Calculated properties

## monoclinic FeNb2Se4 (C2/m)
r2SCAN meta-GGA results
Drude plasma energy ħΩ_p: 1.47 eV
rms electron group velocity at E_F: 2.35 ×10⁵ m/s
ρ_0λ product: 58.0 ×10⁻¹⁶ Ω m²
minimum plasma frequency: 0.95 eV
plasma frequency along the direction where it is highest: 1.88 eV
ρ × λ (best axis): 38.4 ×10⁻¹⁶ Ω m²

## Lu4Ni13C4 (Cmmm)
r2SCAN meta-GGA results
Drude plasma energy ħΩ_p: 2.11 eV
rms electron group velocity at E_F: 2.11 ×10⁵ m/s
ρ_0λ product: 25.6 ×10⁻¹⁶ Ω m²
minimum plasma frequency: 1.91 eV
plasma frequency along the direction where it is highest: 2.29 eV
ρ × λ (best axis): 24.1 ×10⁻¹⁶ Ω m²

## tetragonal AlMnPt2 (P4/mmm)
r2SCAN meta-GGA results
Drude plasma energy ħΩ_p: 3.77 eV
rms electron group velocity at E_F: 6.36 ×10⁵ m/s
ρ_0λ product: 23.8 ×10⁻¹⁶ Ω m²
minimum plasma frequency: 3.42 eV
plasma frequency along the direction where it is highest: 3.93 eV
ρ × λ (best axis): 22.5 ×10⁻¹⁶ Ω m²

## hexagonal Ge2Ni3Sr (P63/mmc)
r2SCAN meta-GGA results
Drude plasma energy ħΩ_p: 4.75 eV
rms electron group velocity at E_F: 5.75 ×10⁵ m/s
ρ_0λ product: 13.6 ×10⁻¹⁶ Ω m²
minimum plasma frequency: 1.09 eV
plasma frequency along the direction where it is highest: 5.77 eV
ρ × λ (best axis): 9.39 ×10⁻¹⁶ Ω m²

## tetragonal Au3Ba2IrSn4 (P-4m2)
r2SCAN meta-GGA results
Drude plasma energy ħΩ_p: 4.42 eV
rms electron group velocity at E_F: 6.07 ×10⁵ m/s
ρ_0λ product: 16.4 ×10⁻¹⁶ Ω m²
minimum plasma frequency: 2.76 eV
plasma frequency along the direction where it is highest: 5.05 eV
ρ × λ (best axis): 12.3 ×10⁻¹⁶ Ω m²

## orthorhombic Pt2RhY5 (Pbam)
r2SCAN meta-GGA results
Drude plasma energy ħΩ_p: 2.41 eV
rms electron group velocity at E_F: 2.76 ×10⁵ m/s
ρ_0λ product: 25.9 ×10⁻¹⁶ Ω m²
minimum plasma frequency: 2.02 eV
plasma frequency along the direction where it is highest: 2.88 eV
ρ × λ (best axis): 19.0 ×10⁻¹⁶ Ω m²

## orthorhombic CrFeZr (Amm2)
r2SCAN meta-GGA results
Drude plasma energy ħΩ_p: 1.80 eV
rms electron group velocity at E_F: 1.52 ×10⁵ m/s
ρ_0λ product: 25.3 ×10⁻¹⁶ Ω m²
minimum plasma frequency: 1.48 eV
plasma frequency along the direction where it is highest: 2.07 eV
ρ × λ (best axis): 20.0 ×10⁻¹⁶ Ω m²

## tetragonal Mg2RhSrZn (P4/mmm)
r2SCAN meta-GGA results
Drude plasma energy ħΩ_p: 4.62 eV
rms electron group velocity at E_F: 6.57 ×10⁵ m/s
ρ_0λ product: 17.6 ×10⁻¹⁶ Ω m²
minimum plasma frequency: 4.56 eV
plasma frequency along the direction where it is highest: 4.64 eV
ρ × λ (best axis): 15.8 ×10⁻¹⁶ Ω m²

## La3NiZn2 (Pnma)
r2SCAN meta-GGA results
Drude plasma energy ħΩ_p: 2.11 eV
rms electron group velocity at E_F: 2.29 ×10⁵ m/s
ρ_0λ product: 27.4 ×10⁻¹⁶ Ω m²
minimum plasma frequency: 2.01 eV
plasma frequency along the direction where it is highest: 2.25 eV
ρ × λ (best axis): 24.8 ×10⁻¹⁶ Ω m²

## MgPd8Zn2 (C2/m)
r2SCAN meta-GGA results
Drude plasma energy ħΩ_p: 3.73 eV
rms electron group velocity at E_F: 4.12 ×10⁵ m/s
ρ_0λ product: 17.4 ×10⁻¹⁶ Ω m²
minimum plasma frequency: 3.25 eV
plasma frequency along the direction where it is highest: 4.40 eV
ρ × λ (best axis): 13.9 ×10⁻¹⁶ Ω m²

## SrY2Ni9 (R-3m)
r2SCAN meta-GGA results
Drude plasma energy ħΩ_p: 2.84 eV
rms electron group velocity at E_F: 2.46 ×10⁵ m/s
ρ_0λ product: 16.3 ×10⁻¹⁶ Ω m²
minimum plasma frequency: 2.39 eV
plasma frequency along the direction where it is highest: 3.04 eV
ρ × λ (best axis): 14.8 ×10⁻¹⁶ Ω m²

## orthorhombic GeNbRu (Ima2)
r2SCAN meta-GGA results
Drude plasma energy ħΩ_p: 1.97 eV
rms electron group velocity at E_F: 1.98 ×10⁵ m/s
ρ_0λ product: 26.3 ×10⁻¹⁶ Ω m²
minimum plasma frequency: 1.29 eV
plasma frequency along the direction where it is highest: 2.68 eV
ρ × λ (best axis): 14.3 ×10⁻¹⁶ Ω m²

## Ni2Pd8Ag (C2/m)
r2SCAN meta-GGA results
Drude plasma energy ħΩ_p: 4.35 eV
rms electron group velocity at E_F: 3.91 ×10⁵ m/s
ρ_0λ product: 13.7 ×10⁻¹⁶ Ω m²
minimum plasma frequency: 4.17 eV
plasma frequency along the direction where it is highest: 4.58 eV
ρ × λ (best axis): 12.9 ×10⁻¹⁶ Ω m²

## HfZr2Pt (Imm2)
r2SCAN meta-GGA results
Drude plasma energy ħΩ_p: 3.97 eV
rms electron group velocity at E_F: 3.41 ×10⁵ m/s
ρ_0λ product: 12.0 ×10⁻¹⁶ Ω m²
minimum plasma frequency: 2.81 eV
plasma frequency along the direction where it is highest: 4.92 eV
ρ × λ (best axis): 8.62 ×10⁻¹⁶ Ω m²

## MgZrP (P4/nmm)
r2SCAN meta-GGA results
Drude plasma energy ħΩ_p: 3.46 eV
rms electron group velocity at E_F: 7.23 ×10⁵ m/s
ρ_0λ product: 29.9 ×10⁻¹⁶ Ω m²
minimum plasma frequency: 0.76 eV
plasma frequency along the direction where it is highest: 4.20 eV
ρ × λ (best axis): 20.2 ×10⁻¹⁶ Ω m²

## cubic Ca4Pt (Pm-3m)
r2SCAN meta-GGA results
Drude plasma energy ħΩ_p: 3.32 eV
rms electron group velocity at E_F: 4.84 ×10⁵ m/s
ρ_0λ product: 23.5 ×10⁻¹⁶ Ω m²

## Zr4CSb2N (P-3m1)
r2SCAN meta-GGA results
Drude plasma energy ħΩ_p: 3.78 eV
rms electron group velocity at E_F: 4.60 ×10⁵ m/s
ρ_0λ product: 17.6 ×10⁻¹⁶ Ω m²
minimum plasma frequency: 3.20 eV
plasma frequency along the direction where it is highest: 4.03 eV
ρ × λ (best axis): 14.9 ×10⁻¹⁶ Ω m²

## tetragonal As2Cr2Sr (I4/mmm)
r2SCAN meta-GGA results
Drude plasma energy ħΩ_p: 3.23 eV
rms electron group velocity at E_F: 4.04 ×10⁵ m/s
ρ_0λ product: 19.7 ×10⁻¹⁶ Ω m²
minimum plasma frequency: 2.10 eV
plasma frequency along the direction where it is highest: 3.66 eV
ρ × λ (best axis): 15.0 ×10⁻¹⁶ Ω m²

## tetragonal AgGa7La2 (P4mm)
r2SCAN meta-GGA results
Drude plasma energy ħΩ_p: 3.31 eV
rms electron group velocity at E_F: 5.81 ×10⁵ m/s
ρ_0λ product: 28.7 ×10⁻¹⁶ Ω m²
minimum plasma frequency: 2.17 eV
plasma frequency along the direction where it is highest: 3.75 eV
ρ × λ (best axis): 23.4 ×10⁻¹⁶ Ω m²

## cubic Ba3In4Ir4 (I-43m)
r2SCAN meta-GGA results
Drude plasma energy ħΩ_p: 2.59 eV
rms electron group velocity at E_F: 2.68 ×10⁵ m/s
ρ_0λ product: 22.1 ×10⁻¹⁶ Ω m²

## orthorhombic LaPt4Rh (Cmmm)
r2SCAN meta-GGA results
Drude plasma energy ħΩ_p: 4.32 eV
rms electron group velocity at E_F: 4.92 ×10⁵ m/s
ρ_0λ product: 13.8 ×10⁻¹⁶ Ω m²
minimum plasma frequency: 3.77 eV
plasma frequency along the direction where it is highest: 5.08 eV
ρ × λ (best axis): 9.90 ×10⁻¹⁶ Ω m²

## cubic C4Hf3Ti (Pm-3m)
r2SCAN meta-GGA results
Drude plasma energy ħΩ_p: 3.37 eV
rms electron group velocity at E_F: 6.67 ×10⁵ m/s
ρ_0λ product: 30.7 ×10⁻¹⁶ Ω m²

## tetragonal PTc3 (I-42m)
r2SCAN meta-GGA results
Drude plasma energy ħΩ_p: 1.83 eV
rms electron group velocity at E_F: 1.62 ×10⁵ m/s
ρ_0λ product: 26.6 ×10⁻¹⁶ Ω m²
minimum plasma frequency: 1.70 eV
plasma frequency along the direction where it is highest: 2.06 eV
ρ × λ (best axis): 22.4 ×10⁻¹⁶ Ω m²

## ScMg3Zr3 (P63/m)
r2SCAN meta-GGA results
Drude plasma energy ħΩ_p: 2.13 eV
rms electron group velocity at E_F: 2.18 ×10⁵ m/s
ρ_0λ product: 25.5 ×10⁻¹⁶ Ω m²
minimum plasma frequency: 1.88 eV
plasma frequency along the direction where it is highest: 2.56 eV
ρ × λ (best axis): 17.6 ×10⁻¹⁶ Ω m²